| Compound | Symmetry | Case | Theory | Remark | Result |
|---|---|---|---|---|---|
| In2GaAl3P6 | Cm | - | GGA-PBE | - | harmonic mean of the directional hole effective masses 0.255 m₀; Hill-averaged shear modulus GH 41.31 GPa; E_Hill 104.3 GPa; frequency of the highest optical mode at Γ in the computed cell 409.3 cm-1; enthalpy of mixing ΔH_mix from the R3m end members GaAlP2 and InAlP2 -1.240 meV atom⁻¹ |
| ordered Cs0.75Rb0.25F | Pm-3m | - | GGA-PBEsol | doubtful | harmonic mean of the directional hole effective masses 1.703 m₀ |
| Li5ReO6 | C2/m | - | GGA-PBEsol | doubtful | harmonic mean of the directional hole effective masses 1.862 m₀ |
| In2GaP3 | Cm | - | r²SCAN | - | harmonic mean of the directional hole effective masses 0.200 m₀ |
| Mo3S4Se2 | Cm | - | r²SCAN | - | harmonic mean of the directional hole effective masses 0.721 m₀ |
| WSSe | P-3m1 | isolated sheet, 1 layer | GLLB-SC | - | harmonic mean of the directional hole effective masses 0.462 m₀ |
| PbSnI6 | R3 | - | rev-vdW-DF2 | - | harmonic mean of the directional hole effective masses 0.924 m₀ |
| ordered Ga0.5AlIn0.5O3 | Cm | - | PBE+D3(BJ) | doubtful | harmonic mean of the directional hole effective masses 4.558 m₀ |